At the DFT-HSE06 level, CaGe$_{2}$O$_{5}$(010) surface (Pbam, #55) (terminated by half a plane of Ge$_{2}$O$_{2}$ over O, from the bulk band edges) shows an ionization energy of 9.19 eV.
At the DFT-r2SCAN level, B on Ga's site next to Si on As's site in zinc-blende GaAs (F-43m) (remark: B_Ga–Si_As(-1) can rearrange into a lower defect) shows a lowest energy found relative to the nearest pair (charge -1, 4.7 Å apart) of 0.28 eV.
According to DFT-r2SCAN, a S$_\text{Ge}$-Sn$_\text{Ge}$ pair in germanium has a transition level above valence band (+2/+1) of 0.08 eV.
According to DFT-r2SCAN, the (001) surface of Ho2Ni2Pb (Cmmm) (ending in half a plane of Ho over Ni2Pb) has an outer atoms move out from slab middle (Ho) of -0.24 Å.
At the DFT-r2SCAN level, α-Co$_{3}$Sn$_{2}$(101) surface (terminated by Sn over Co$_{2}$Sn) shows a surface energy of 1.23 J/m2.
According to DFT-r2SCAN, the (010) surface of NpAsS (P21/m) (ending in NpAsS over NpAsS) has a moment within spheres of topmost atoms (Np) of 3.58 μB.
According to DFT-r2SCAN, Heusler TmAu$_{2}$In(100) surface (Fm$\bar{3}$m, #225) (terminated by half a plane of Au over TmIn) has a tensile surface stress averaged over directions of 0.6 N/m.
According to r²SCAN+rVV10, the (010) surface of RbFeS2 (Immm) (ending in S over Rb2Fe2S2) has a moment within spheres of topmost atoms (Fe) of 3.19 μB.
At the DFT-r2SCAN level, K$_{2}$Mn$_{3}$S$_{4}$(001) surface (P2/c, #13) (terminated by half a plane of KMn over S) shows an outer atoms move out from slab middle (Mn) of -0.55 Å and an outer atoms move out from slab middle (K) of -0.10 Å.
According to r²SCAN with HSE06 band edges, C on P's site in MgCdSi2P4 (I-4) (in the growth that favours it most) (remark: further charges may be stable) has a formation energy with Fermi level in mid gap of 2.10 eV.
According to HSE06 on a learned potential's paths, vacancy-mediated oxygen self-diffusion in orthorhombic lanthanum gallium oxide (ion charge: -2, path: the easiest) has a migration barrier of 0.35 eV.
According to r²SCAN+rVV10 with HSE06 band edges, Ag vacancy in Ag2CdGeTe2Se2 (C2) (in the growth that favours it most) has a formation energy with Fermi level in mid gap of 0.18 eV.
According to r²SCAN+rVV10, a random alloy of MgSe0.622S0.378 (F-43m) has a volume of 24.6 Å³/atom.
According to DFT-HSE06, N on O's site in BaHf(PO4)2 (C2/m) (site 8j at 0.03 0.26 0.31) has a transition level above valence band (+1/0) of 1.34 eV, a transition level below conduction band (+1/0) of 5.48 eV, a transition level above valence band (0/-1) of 2.49 eV and a transition level below conduction band (0/-1) of 4.33 eV.
At the DFT-r2SCAN level, CaRu$_{2}$Ge$_{2}$(001) surface (I4/mmm, #139) (terminated by half a plane of Ca over Ge) shows a surface energy of 1.10 J/m2.
According to r²SCAN+rVV10, CuC$_{4}$ONH$_{7}$Cl(100) surface (C2/m, #12) (terminated by O (out of CuC$_{2}$ONH$_{2}$) over H (out of 3 H), C, CH$_{2}$, 2 H (out of 3 H), CuC$_{2}$NH$_{2}$ (out of CuC$_{2}$ONH$_{2}$) and 2 Cl) has a tensile surface stress averaged over directions of 0.1 N/m.
According to DFT-r2SCAN, SrCu$_{2}$Si(10$\bar{1}$1) surface (R$\bar{3}$m, #166) (terminated by half a plane of Si over Cu) has a tensile surface stress averaged over directions of 0.4 N/m.
At the DFT-r2SCAN level, the neutral V$_\text{Si}$ defect in C40 tantalum disilicide (Si-rich) shows a unrelaxed formation energy of 2.38 eV and a change of net moment of 0.0 μB.
At the r²SCAN+rVV10 with HSE06 band edges level, the V$_\text{Ga}$ defect in beta-gallium monoselenide (remark: further charges may be stable) shows a unpaired electrons (charge -1) of 0.00, a unpaired electrons (charge -2) of 1 and a unpaired electrons (charge -3) of 0.00.
According to r²SCAN+rVV10, Mn$_{2}$TaSe$_{6}$(40$\bar{1}$) surface (C2/m, #12) (terminated by Se over MnSe) has a work function of 5.32 eV.
At the r²SCAN+rVV10 with HSE06 band edges level, the V$_\text{O}$ defect in BiCuO$_{2}$ (P2$_{1}$/m, #11) (site 2e at 0.8 0.25 0.92) (remark: further charges may be stable) shows a transition level above valence band (+2/0) of 0.83 eV and a transition level below conduction band (+2/0) of 1.00 eV.
According to DFT-HSE06, Nb on W's site in BiCuW2O8 (P-1) (remark: further charges may be stable) has a transition level above valence band (0/-1) of 0.62 eV and a transition level below conduction band (0/-1) of 1.73 eV.
According to r²SCAN+U, ferric selenate(001) surface (P2$_{1}$/c, #14) (terminated by O over O and 2 O) has a filled surface states above valence top of 0.42 eV and a tensile surface stress averaged over directions of 0.7 N/m.
At the r²SCAN with HSE06 band edges level, the Ge$_\text{P}$ defect in calcium monophosphide (P$\bar{6}$2m, #189) (site 4h at 1/3 2/3 0.2) shows a zero phonon line (hole capture at charge -1) of 0.53 eV, a relaxation energy (hole capture at charge -1) of 0.22 eV, a mean phonon energy (hole capture at charge -1) of 31 meV, a lower bound on the Huang Rhys factor (hole capture at charge -1) of 7.1, a classical barrier to nonradiative capture (hole capture at charge -1) of 0.11 eV and an emission peak if radiative (hole capture at charge -1) of 0.31 eV.